DFT results

fluorinated monoclinic HfO2(-111), with 18.3 F per nm², surface Hf atom (bonded to 3 O, 4 F and H; 2.2 Å below the adsorbate-free surface's top heavy atom) beside intact adsorbed ZnEt2, coverage 0.76 per nm² | HSE06 ΔSCF on r2SCAN+rVV10 geometries (remark: its lab check passed, but had no case like this; the surface is metastable, as it has a lower form; a bond of the surface opens; less sure, as electrons probably drifted into a level that the hole pulls down; less sure for a transition metal in a compound) | XPS chemical shift of Hf 4f7/2 from the substrate component 0.74 eV